1. thermal ALD of Ru on Ru(10-11) from alternating pulses of (η5-C5H5)Ru(CO)2(C2H5) and O$_{2}$, doses: 10 Pa for 2 s then 100 Pa for 10 s, with 5 s purges: a mean-field microkinetic model on r2SCAN+rVV10//rev-vdW-DF2 (worse than guessing on published processes) (remark: this model missed its lab check; the model has no sink for the precursor's carbon, so any that stays limits growth; saturation is unsure, as dense layers rebuild the surface; no growth of Ru, with solid RuO2 favoured; that may be false, as this functional puts deposition too far uphill) net Ru growth per cycle at 100 °C 0.00 atoms/nm²
2. Ho:HfO$_{2}$ in the non-polar Pbcn phase, with Ho on 6.25% of cation sites and compensating V_O on 1.56% of O sites, fully relaxed Hf$_{30}$Ho$_{2}$O$_{63}$ supercell, one special quasi-random structure: r²SCAN (remark: not checked against measurements) smallest pseudocubic lattice constant 4.943 Å, second-longest pseudocubic lattice parameter 5.233 Å, largest pseudocubic lattice parameter 5.715 Å
3. cleavage of SiCHCH$_{2}$* into CH$_{2}$CH* and Si* on the Al/Cu-terminated (101) surface of θ-phase CuAl$_{2}$: rev-vdW-DF2 (remark: this method missed its lab check) forward barrier E$_{a}$,fwd, referenced to the adsorbed reactant 0.80 eV
4. Si$_{0.5}$Ge$_{0.5}$(100)-(2×1) with the dangling bond of every dimer atom saturated by one H, C atom (in C9H24HfN3; bonded to 3 H and N; one of 3 alike) of the adsorbed product of the step Si-H* + Hf(NEtMe)4 → Si-Hf(NEtMe)3* + HNEtMe, θ = 0.82 nm⁻²: r2SCAN ΔSCF on r2SCAN+rVV10 geometries (remark: not checked against measurements; one random arrangement of the alloy; the product may have lower forms) carbon 1s core-electron binding-energy shift relative to C bonded to 3 H and N in gaseous Hf(NEtMe)4, averaged over 4 such atoms -0.49 eV, initial-state part of the C 1s shift relative to C bonded to 3 H and N in gaseous Hf(NEtMe)4, a mean over 4 such atoms 1.01 eV, C 1s CLS final-state contribution (ref. C bonded to 3 H and N, gaseous Hf(NEtMe)4, mean over 4 such atoms) -1.50 eV
5. C (space group Fd-3m), Mg on C's site next to S on C's site, charge -1, spin 1/2, about Cs symmetry, nucleus: C with 4 C at 1.53 to 1.55 Å, 2.52 Å from the atom with the most spin, mean of 2 alike: DD-PBE0 on HSE06 geometries (remark: this charge is never the stable one; probably depends on the cell's size) A$_{iso}$(¹³C) 25.4 MHz, dipolar ¹³C hyperfine coupling constant T (A∥ = a$_{iso}$ + 2T) 0.56 MHz, net spin within the atom's Voronoi cell 0.018 electrons
6. thermal ALD of Mo$_{3}$Si on Si-terminated Mo$_{3}$Si(110) using MoCl$_{5}$ and then SiH$_{3}$N(CH$_{3}$)$_{2}$, doses: 10 Pa for 2 s then 100 Pa for 10 s, with 5 s purges: a mean-field microkinetic model on RPBE//rev-vdW-DF2 (worse than guessing on published processes) (remark: this model missed its lab check; some by-products' volatility is assumed; saturation is unsure, as dense layers rebuild the surface; no growth of Mo3Si; that may be false, as this functional puts deposition too far uphill; the amount may depend on the film's assumed reach; not yet steady) net Si growth per cycle at 100 °C -0.0053 atoms/nm²
7. electrode reaction [Ru(C$_{6}$H$_{5}$O$_{7}$)(H$_{2}$O)$_{3}$](aq) + e⁻ → [Ru(C$_{6}$H$_{5}$O$_{7}$)(H$_{2}$O)$_{3}$]⁻(aq), ligand, in any protonation state: citrate: r2SCAN-D4/SMD//B3LYP-D4 with 12 explicit outer waters (remark: the method's mean absolute error on like measurements is 0.30 V; a structure keeps a stray imaginary mode) E°_red (vs. SHE) -0.66 V
8. wurtzite AlN (space group P63mc), Ca on Al's site next to Zr on Al's site, charge -1, spin 1/2, about Cs symmetry, nucleus: Al with 4 N at 1.87 to 1.92 Å, 3.0 Å from the atom with the most spin: r2SCAN on HSE06 geometries (remark: the isotropic part lacks core polarization) ²⁷Al Fermi contact coupling A$_{iso}$ 36.4 MHz, ²⁷Al dipolar hyperfine coupling b (A$_{∥}$ = a$_{iso}$ + 2b) 0.64 MHz